Computed values

| Compound | System | Theory | Remark | min. E_seg, E(most stable segregation site) − E(most stable site in bulk Ru) [eV] |
|---|---|---|---|---|
| Al impurity at the hcp Ru (101̄3)[12̄10] symmetric tilt GB | 1.5 at/nm² of solute | r2SCAN | this method missed its lab check | -0.51 |